Computed values

ωB97M-V//r²SCAN+rVV10 run on bare monoclinic HfO2(-111), reaction Hf(NMe2)4 → Hf(NMe2)3* + NMe2* (dissociative adsorption), 1.31 nm² cell (remark: not checked against measurements; other bonds change too) finished: overall reaction energy, from the separated reactants to the product = -3.37 eV
optB88-vdW//rev-vdW-DF2 run on reaction of adsorbed acac with adsorbed O to give adsorbed CH3C(O)CC(CH3)O and OH on Ir(111), acac: acetylacetonate (remark: not checked against measurements) finished: reaction energy at infinite separation of the adsorbed species = -0.11 eV
HSE06-D3(BJ)//r²SCAN+rVV10 run on NH2/NH-terminated amorphous Si3N4 (4.3 NH2/nm², 4.3 NH/nm²), reaction [C2H2N3]* + HfCp(NMe2)3 → NMe2* + [C2H2N3]Hf(C5H5)(NMe2)2 (HfCp(NMe2)3 = (cyclopentadienyl)tris(dimethylamido)hafnium) at a full inhibitor layer of 1,2,4-triazole (bound by triazole + NH2* → C2H2N3* + NH3; 3.4 per nm²), surface cell area 1.16 nm² (remark: not checked against measurements; its edge-sharing tetrahedra may be unusually reactive; one patch of a glass that a learned potential made; the separated products may be too high; the slab has a lower form) finished: energy of the separated products relative to the separated reactants = -0.85 eV
rev-vdW-DF2 run on the reaction CHCHCHCHCCC* → CCHCHCHCCC* + H* on Mo(110) (remark: not checked against measurements) finished: reaction energy at infinite separation of the adsorbed species = -0.43 eV
r²SCAN+rVV10 run on amorphous SiO2 surface bearing 4.1 OH groups per nm², reaction O-H* + O-SiH(NMe2)2* → (O)2SiH(NMe2)* + HNMe2 (later ligand exchange; following O-H* + SiH(NMe2)3 → O-SiH(NMe2)2* + HNMe2; the grafted Si is bonded to one O of the surface), 1.45 nm² supercell (remark: not checked against measurements; one patch of a glass that a learned potential made) finished: reaction energy to the separated products = 0.28 eV, reaction energy ΔE before by-product desorption, products adsorbed = -0.12 eV, ΔE_des of the gaseous product = 0.40 eV
RPBE//rev-vdW-DF2 run on SiCl3OH_ads → SiCl2OH_ads + Cl_ads step on the Ru/Si-terminated surface of CsCl-type RuSi(110) (remark: not checked against measurements) finished: reaction energy at infinite separation of the adsorbed species = -0.64 eV
optB88-vdW//rev-vdW-DF2 run on cyclo[C(CHCH3)CHCHCHCH](ads) + O(ads) → cyclo[C(CHCH2)CHCHCHCH](ads) + OH(ads) on Co(0001) (remark: not checked against measurements) finished: reaction energy at infinite separation of the adsorbed species = 0.10 eV
r²SCAN+rVV10//rev-vdW-DF2 run on elementary step Ru(C2H5)* + O* → Ru(CH3CH)* + OH* on Ru(10-15) (remark: this method puts whole depositions too far uphill) finished: reaction energy at infinite separation of the adsorbed species = 0.15 eV